At the r2SCAN with HSE06 band edges level, the Va_{Sc} defect in cubic Sc2O3 (Wyck. 8a, frac. coords. 0 0 0) shows a ZPL energy for electron capture by the -2 charge state of 3.99 eV, a Franck–Condon relaxation energy on electron trapping by the -2 charge state of 1.13 eV, a mean phonon energy ħω for electron capture at q = -2 of 61 meV, a S (Huang–Rhys, lower bound) for e⁻ capture at q = -2 of 18.5, a classical barrier for nonradiative electron capture in the -2 charge state of 1.81 eV and a peak photon energy emitted if electron capture by the -2 charge state is radiative of 2.86 eV.
According to r2SCAN meta-GGA, the (100) facet of rocksalt ZrN (terminated by ZrN over ZrN) has an outward shift δz of outer Zr atoms with respect to mid-slab of -0.12 Å and an outward shift δz of outer N atoms with respect to mid-slab of 0.05 Å.